{"formula": "C2H6Hg", "sg": "P2_1/c", "xc": "HSE06+D3(BJ)", "remark": "doubtful: it includes the strain energy of another functional's geometry", "enthalpy of formation [eV/atom]": -0.03}
{"formula": "SrPt2SbGe", "sg": "P4/nmm", "xc": "r²SCAN", "enthalpy of formation [eV/atom]": -0.82}
{"formula": "Ta2NbGe2", "sg": "P4/mbm", "xc": "HSE", "enthalpy of formation [eV/atom]": -0.44}
{"formula": "MgZnSe2", "sg": "P-6m2", "xc": "GGA-PBEsol", "enthalpy of formation [eV/atom]": -0.81}